With rev-vdW-DF2, we obtain for MoOCl₄ on an initially clean (110) surface of NiAl (molecularly adsorbed at 1.08 per nm²) (remark: at best metastable, as a reacted form is lower in r2SCAN+rVV10) a shortest bond from adsorbate Mo to surface Ni of 2.56 Å.